[r²SCAN+rVV10] TlBiO2 (P21/m): formation energy = -1.07 eV per atom
[r²SCAN] RbTa(AsO4)2 (P-3): formation energy = -2.00 eV per atom